We ran r²SCAN on triclinic MoNaO6V (P-1, #2) and found that its formation energy per atom is -2.33 eV atom⁻¹.